First-principles data

Crystal	Symmetry	Theory	Bader partial charge averaged over Sr sites [e]	Bader partial charge averaged over Zn sites [e]	Bader partial charge averaged over Ge sites [e]
SrZnGe3	I4mm	r2SCAN meta-GGA	1.42	0.03	-0.48